Calculated properties

compound	system	method	lowest spin population on any one CH₃ group from Hirshfeld analysis	highest Hirshfeld spin density on any one CH₃ group	spin population (Hirshfeld) on the O atom with no O–H bond	Hirshfeld ρ_s(CH₂ group)	spin population (Hirshfeld) on the C atom with no C–H bond	Hirshfeld ρ_s(OH group)
gaseous Hmmp⁺	doublet, cation of: 1-methoxy-2-methyl-2-propanol	ωB97X-D3(BJ)	0.03	0.06	0.23	0.27	0.21	0.16